DFT results

1. gaseous In(SH)2⁺, singlet, cation of: bis(sulfanyl)indium: ωB97X-D3(BJ) distance between the central In atom and a coordinating S atom 2.280 Å, θ_S-In-S 178 deg